Computed values

Formula	Symmetry	Theory	C<sub>11</sub> [GPa]	C<sub>12</sub> [GPa]	C<sub>13</sub> [GPa]	C<sub>22</sub> [GPa]	C<sub>23</sub> [GPa]	C<sub>33</sub> [GPa]
monoclinic potassium silver tin selenide K<sub>2</sub>Ag<sub>2</sub>SnSe<sub>4</sub>	P2/c, monoclinic	r²SCAN+rVV10	44.2	20.3	20.1	42.4	25.1	36.1